1. α-cristobalite SiO2(101) with 4.9 single silanols per nm², etch step (*O)3Si(NH2) + HF(g) → (*O)2SiF(NH2) + *OH (HF breaking the Si-O back bond), 1.63 nm² cell: r²SCAN+rVV10 highest occupied level of the slab relative to the vacuum level before reaction -7.46 eV, energy of the lowest unoccupied state of the initial slab, referenced to vacuum -1.41 eV, Δμz per cell (TS − initial surface, z pointing out of the surface) -0.11 e Å
2. Cu2O(100) with 5.6×10¹⁴ cm⁻² bridging OH (copper native oxide model), full inhibitor layer of acetic acid (bound by AcOH + OH* → C2H3O2* + H2O), 1.43 nm² periodic slab, molecular surface concentration 5.6 nm⁻²: r²SCAN+rVV10 E_HOMO − E_vac of the slab -4.36 eV, lowest unoccupied level of the slab relative to vacuum -3.40 eV